DFT results

Crystal  Symmetry  System  Functional  Lowest ω_opt(Γ) (< 0 if imaginary) [cm-1]
ZrCo3B2  P6/mmm  -1% uniaxial strain along [11-20]  PBEsol  143.6
Mg2CdZn3O6  Cm, No. 8  -  MACE-MPA-0+D3(BJ) (machine-learned potential)  62.12
γ-TiAl  P4/mmm  -1% uniaxial strain along [100]  EAM (force field)  271.9
InBNP  P3m1  -  PBE+D3(BJ)  30.91